Calculated properties

formula; symmetry; case; theory; remark; result
ordered Hf0.5Zr0.5O2; P21, #4; bromine at the oxygen position, an ordered alloy, on the 2a site with 2 Zr + 1 Hf + 1 O neighbours at a mean 2.21 Å; DFT-r2SCAN; -; "shortest Br–Zr bond length, q = 0 2.45 Å; distance of the Br atom from the lattice site, charge 0 0.31 Å"
isolated Br atom on free-standing pristine single-layer 1H-MoS2; -; -; transition-state theory on r²SCAN+rVV10; "not checked against measurements; bonds of the sheet break open; new bonds form within the sheet; the top may be in a higher spin state; the atom probably desorbs more easily than it passes; rough, by a factor of ten or more; no tunnelling"; "log10 of the rate constant in s⁻¹ for crossing the barrier through the sheet from the landing site at 25 °C -137.6; log10(A / s⁻¹) for passage through the sheet from the landing site at 25 °C 11.1; log10 of the rate constant in s⁻¹ for crossing the barrier through the sheet from the landing site at 400 °C -54.7; log10(A / s⁻¹) for passage through the sheet from the landing site at 400 °C 11.1"
diffusion of the interstitial H along the (211) twin boundary in C11b MoSi2; -; -; RPBE; not checked against measurements; energy of the defect at the boundary minus that of the same defect in bulk MoSi2 -0.68 eV
(101)-oriented alpha-cristobalite SiO2 with 4.9 Q3 Si-OH surface sites per nm²; -; band of the antisymmetric deformation of CH3 bonded to O (4 modes per cell) at the reacting site after the step O-Hf(OMe)3* + H2O → O-Hf(OH)(OMe)2* + MeOH (earlier: Hf(OMe)4 monomer binds at O-H and loses OMe as MeOH), 1.6 nm² cell; r²SCAN+rVV10; "not checked against measurements; the product may have lower forms"; IR intensity per cell with the field normal to the surface 7.6 km/mol
(2×1)-reconstructed Ge(100) surface with one Ge–OH and one Ge–H per dimer, all Ge–OH on the same side of the row; -; "Zr atom (in C9H17N2Zr; bonded to 2 N and 5 C, and to O of the surface) of the adsorbed product of the step O-H* + ZrCp(NMe2)3 → O-Zr(C5H5)(NMe2)2* + HNMe2, coverage 0.78 per nm²"; HSE06 ΔSCF on r²SCAN+rVV10 geometries; "its lab check passed, but had no case like this; its calibration, in a metal, may not carry over; the product may have lower forms; less sure for a transition metal in a compound"; Zr 3d5/2 binding energy (referenced to the vacuum level of the adsorbate-free surface, calibrated to one measured line) 185.13 eV
bare Pt(111) surface; -; "surface Pt atom (bonded to 9 Pt, and to C of the adsorbate; 0.1 Å above the adsorbate-free surface's top heavy atom; one of 3 alike) beside the adsorbed product of the step CCTBA → CO* + C11H10Co2O5* (CCTBA dissociates at its Co-C bond), coverage 0.94 per nm²"; r²SCAN+rVV10; "the program warned about the relaxation's electronic state; the product may have lower forms"; "smallest bonded Pt–Pt distance 2.70 Å; longest Pt–Pt bond length 2.85 Å; surface–adsorbate Pt–C bond length 2.08 Å"
Co(0001) surface reaction iPr-MeAMD(ad) + H2O2(ad) → H(iPr-MeAMD)(ad) + OOH(ad); -; HiPr-amd: N,N'-diisopropylacetamidine, iPr-amd: N,N'-diisopropylacetamidinate; harmonic transition-state theory on RPBE//rev-vdW-DF2; "the path may rise further; only an estimate, as no saddle converged; a reactant or product has no intact minimum; further bonds break past the saddle"; "log10 k_fwd (s⁻¹ per site, unit coverages) at 200 °C 2.6; log10 k_fwd (s⁻¹ per site, unit coverages) at 300 °C 4.0; log10 k_fwd (s⁻¹ per site, unit coverages) at 400 °C 5.0"
silver in place of an tungsten atom in amorphous Ru46W28N26; -; mean over sites; PBEsol on r²SCAN geometries; "not checked against measurements; a learned potential made the glass; only 2 sites gave a value; sites were chosen for an easy hop of the host's atom"; defect-pair binding energy with a neighbouring V_W (positive: attractive, negative: repulsive) -0.17 eV
AlN(0001), with three F for every four top Al atoms; -; "surface Al atom (bonded to 3 N, and to Cl of the adsorbate; 1.7 Å below the adsorbate-free surface's top heavy atom) beside reacted SiH2Cl2 (split into ClH2Si (on Al and F) and Cl (on Al)), coverage 1.00 per nm²"; PBEsol ΔSCF on r²SCAN+rVV10 geometries; "its lab check passed, but had no case like this; the slab has an unscreened polarization field; the slab's own field lowers the top's lines by roughly 0.55 eV against the substrate's; other products may be lower"; ΔBE(Al 2p3/2) vs. the substrate peak -0.19 eV
non-crystalline In-Zn oxide of metal composition In:Zn = 5:1; -; "In atom (bonded to 5 O; to 6 O without the defect; 2.65 Å from the defect) at an O vacancy (charge 0; the missing O was bonded to 3 In; nearest metals In at 1.5 Å, In at 1.9 Å, In at 2.7 Å, In at 2.8 Å and Zn at 2.9 Å)"; HSE06 on r²SCAN geometries; "such values missed their lab check, which had only other elements; a learned potential made the glass; the sign means little, as η is near 1"; ¹¹⁵In quadrupolar coupling constant C_Q 264 MHz
Ga dangling bond (back-bonds to two As and one O) near Al2O3 on In0.5Ga0.5As(001) with a cation-terminated surface; -; 0.5 Å into the In0.5Ga0.5As from interface 2, the lower cation-terminated (001) face of In0.5Ga0.5As against Al2O3, total charge 0, reaction: Ga-Cl + H2O → Ga-OH + HCl; HSE06 + transition-state theory with a kT/h prefactor; "one path at one site in one model; not checked against measurements"; "order of magnitude, log10(k/s⁻¹), of the forward rate with zero-point vibrational energy correction at 125 °C -6.8; order of magnitude, log10(k/s⁻¹), of the forward rate with zero-point vibrational energy correction at 400 °C 1.5"
Si dangling bond with three Si back-bonds in the near-interface region of Si(001) covered by SiO2, model 3; -; 0.8 Å into the Si from interface 2, total charge 0, reaction: Si• + HCl → Si-Cl + H; r²SCAN + harmonic transition-state theory; "one path at one site in one model; the released atom ends up bonded, not free; may include a change elsewhere in the stack; only H's modes are counted; no tunnelling; not checked against measurements"; "reverse-rate isotope ratio, H over D, at T = 125 °C 1.7; reverse-rate isotope ratio, H over D, at T = 400 °C 1.5"
InP (F-43m) with Hg on 1.56% of the In sites (3.1×10²⁰ cm⁻³); -; periodic array of neutral dopants, at the undoped r2SCAN+rVV10 lattice, no spin-orbit coupling; DFT-r2SCAN; the same calculation in HSE06 missed its lab check; "absorption-edge blueshift of the pristine host in the rigid-band approximation (RBA) at equivalent hole doping 0.214 eV; plasma effective mass of holes (undoped host, rigid bands, same carrier density) 0.496 m_e; unscreened plasmon energy of the undoped host at matched hole density in the rigid-band approximation (RBA) 0.923 eV"
Hf on Ga's site near the interface of amorphous HfO2 on amorphous InGa3Zn2O8; -; 2.8 Å into the amorphous InGa3Zn2O8 from interface 1, at a site bonded to 4 O; DFT-HSE06; one site in one model; "integrated spin density in charge state +1 0.00 μB; nearest-neighbor distance of the Hf atom, to O, charge state +1 1.973 Å; IAO partial charge on Hf (charge state +1) 1.57 e"
α-alumina; R-3c, #167; sodium at the aluminum position, charge -1, spin 1/2, about C1 symmetry, nucleus: Na with 6 O at 2.04 to 2.25 Å, part of the defect, 2.1 Å from the atom with the most spin; PBEsol on HSE06 geometries; the isotropic part lacks core polarization; "isotropic ²³Na HFCC -7.61 MHz; ²³Na axial hyperfine parameter b (with A∥ = a + 2b) 6.24 MHz"
cubic AlSc; Pm-3m, #221; helium at an interstitial site, most stable site, He next to 2 Sc, He taken from He gas; PBEsol on rescaled r²SCAN geometries; not checked against measurements; "heat of solution without zero-point correction 2.76 eV; solution energy with zero-point vibrational energy (ZPVE) evaluated at the r2SCAN level 2.87 eV"
metal-insulator-metal stack (amorphous SiO2, TaN(001) electrodes, O excess of 4.0 atoms/nm²); -; "O atom (bonded to 1 Si at 1.60 Å and 1 Ta at 1.88 Å with an angle of 176°; 3.1 Å from the defect's centre; 1.8 Å into the amorphous SiO2 from the electrode's outer plane) at O on N's site (in the electrode's outer plane) in a stack"; PBEsol ΔSCF on r²SCAN geometries; "atoms' shifts narrowly missed their lab check; one small model of the interface; the oxide's binding energies are probably too high"; O 1s BE (vs. E_F, calibrated to one measured line) 531.04 eV
magnesium aluminate spinel; -; silver at the magnesium position, in the growth that favours it most, with chemical potentials relative to the elements of 0 eV for Ag and -5.14 eV for Mg; r²SCAN with HSE06 band edges; not checked against measurements; "defect formation energy at the valence band maximum (q = +2) -0.11 eV; defect formation energy at the valence band maximum (q = +1) 0.74 eV; defect formation energy at the valence band maximum (q = 0) 2.40 eV; defect formation energy at the valence band maximum (q = -1) 5.31 eV; defect formation enthalpy with the Fermi energy at midgap 1.71 eV"
an extra Rh atom in amorphous As2Se3; -; charge +2, Fermi level at mid-gap, mean over cells' lowest sites; PBEsol on r²SCAN geometries; "not checked against measurements; a learned potential made the glass; the guest binds to a flaw of the glass in some cells; charge or spin leaves the guest in some cells"; "insertion energy relative to bulk Rh -0.02 eV; solution energy referenced to the isolated Rh atom -6.69 eV"
interstitial Rh in amorphous TeO2; -; mean over cells' lowest sites; DFT-r2SCAN; "not checked against measurements; a learned potential made the glass"; "(1+/3+) CTL above the VBM 1.18 eV; (1−/1+) CTL above the VBM 1.59 eV"
SiO2 on Si0.75Ge0.25(001) strained to Si; -; Si dangling bond (backed by two Si and one Ge, a centre of the Pb family) near the interface, 0.9 Å into the Si0.75Ge0.25 from interface 1, total charge +1, reaction: Si-H → H in one of that atom's back bonds; r²SCAN + harmonic transition-state theory; "one path at one site in one model; a carrier stays in the bands, so the reacting atoms have another charge; only H's modes are counted, with one too many at the saddle; no tunnelling; the same calculation in HSE06 missed its lab check"; "forward H/D kinetic isotope effect at 125 °C 1.0; forward H/D kinetic isotope effect at 400 °C 1.0"
reaction HfH(cyclo[CCHCHCHCH])CpCl* → HfH(cyclo[CCHCHCHCH])Cl* + (Cp)* on Hf/N-terminated HfN(100); -; -; rev-vdW-DF2; this method puts whole depositions too far uphill; energy of reaction with all species adsorbed separately -0.05 eV
bilayer of GaSe-type Ga2SSe (Se-Ga-Ga-S from the bottom) on PtSe2 in AbC BaaB stacking; -; sites lettered from the bottom, anions in capitals, strained to a common lattice; r²SCAN+rVV10; not checked against measurements; "highest valence-band energy minus the top-side vacuum energy, at 0.21 of the way from the Γ point to the K point -5.862 eV; layer-resolved VBM weight (layer 1, numbered bottom to top) 58 %; layer-resolved VBM weight (layer 2, numbered bottom to top) 42 %; conduction band minimum at 0.72 of the way along Γ–K relative to the top vacuum level -4.477 eV; layer-resolved CBM weight (layer 1, numbered bottom to top) 98 %; layer-resolved CBM weight (layer 2, numbered bottom to top) 2 %"
hexagonal vanadium nitride (VN); P-6m2, #187; vacancy-mediated migration of silver, on N's site, paired with a vacancy of N, rich limits set by the pure elements or spontaneous vacancies, ignoring other compounds; RPBE on r²SCAN geometries; "the same calculation in r2SCAN missed its lab check; an upper bound; diffusion in real samples may be far faster"; "diffusion activation energy at the equilibrium vacancy concentration under V-rich conditions 3.13 eV; diffusion activation energy at the equilibrium vacancy concentration under N-rich conditions 5.08 eV"
clean nickel (111) surface; -; ordered monolayer of the thiol C8H18S (R-SH → RS* + ½ H2, R = octyl), 3.85 molecules per nm², 1 per cell; r²SCAN+rVV10 on rev-vdW-DF2 geometries; "not checked against measurements; uncertain by about 0.2 μB"; adsorbate-induced shift in the spin moment of the FM slab -0.2 μB per molecule
non-crystalline In-Zn oxide of metal composition In:Zn = 1:3; -; "O atom (bonded to 2 In and 2 Zn; 3.71 Å from the defect) at interstitial H (charge -1; as a hydroxyl; nearest metals Zn at 2.5 Å, Zn at 2.6 Å, Zn at 2.7 Å, Zn at 2.7 Å and In at 2.9 Å)"; LAK on r²SCAN geometries; "such values missed their lab check; a learned potential made the glass; it may ionize in a larger cell; metals trap two of the electrons, and in HSE06 such forms are almost never as stable as charge +1; includes a lasting rearrangement of the glass"; ¹⁷O QCC (C_Q) -2.32 MHz
a-InGaZnO (In:Ga:Zn = 3:1:2); -; "Ga atom (bonded to 4 O; 3.31 Å from the defect) at an O vacancy holding one H (charge -1; as H on metal; the missing O was bonded to 1 In and 2 Zn; nearest metals Zn at 1.8 Å, In at 1.9 Å, Zn at 1.9 Å, In at 3.1 Å and Ga at 3.5 Å)"; DFT-r2SCAN; "such values missed their lab check; a learned potential made the glass; it may ionize in a larger cell; metals trap two of the electrons, and in HSE06 such forms are almost never as stable as charge +1"; "⁷¹Ga quadrupole coupling constant (C_Q) 19.0 MHz; electric field gradient asymmetry parameter 0.18"
clean (110)-oriented RuAl surface; -; C atom (bonded to H and 2 C, and to Ru of the surface) of intact adsorbed (2,4-dimethylpentadienyl)(ethylcyclopentadienyl)ruthenium, coverage 1.00 per nm²; PBEsol ΔSCF on r²SCAN+rVV10 geometries; "its lab check passed, but had no case like this; partly dissociated, with a bond stretched by over 18%"; C 1s binding energy (referenced to the Fermi level, calibrated to one measured line) 284.26 eV
gas-phase ligand exchange Co(Me-amd)2 + SiH2Cl2 → Co(Me-amd)Cl + SiH2ClN(C(CH3)(NCH3))(CH3); -; Me-amd: N,N'-dimethylacetamidinate; ωB97M-V on a saddle from the learned potential OrbMol-v2; "not checked against measurements; DFT didn't confirm this saddle"; transition-state electronic energy relative to the separated reactants (quartet path, step 1 of 2) -28.3 kJ/mol
gallium nitride (GaN); -; molybdenum at the gallium position, charge +2, spin 1/2, about Cs symmetry; r²SCAN on HSE06 geometries; -; "summed spin population Σρ(Ga) 0.10 electrons; summed spin population Σρ(Mo) 0.74 electrons; summed spin population Σρ(N) 0.16 electrons"
the reaction SiHCl3* → SiCl3* + H* on Ni/Si-terminated NiSi(111) precovered with 2.6 PF3 per nm²; -; 1.16 nm² cell; optB88-vdW//rev-vdW-DF2; the same calculation in rev-vdW-DF2 missed its lab check on clean surfaces' barriers; "reaction barrier measured from the adsorbed reactant 0.85 eV; apparent activation energy relative to the gas-phase reactant 0.35 eV; E_TS(covered) − E_TS(clean), both relative to the gas phase 0.48 eV"
interstitial H atom near the interface of an Al2O3 layer on Si(001); -; 1.0 Å into the amorphous Al2O3 from interface 2, the lower (001) face of Si against Al2O3, bonded to 1 O at charge +1, bonded to 1 Si at charge -1, Fermi level at the VBM of Si, against H2 molecules; DFT-HSE06; "one site in one model; its depth differs with its charge; not checked against measurements"; ΔE_f, charge state -1 1.24 eV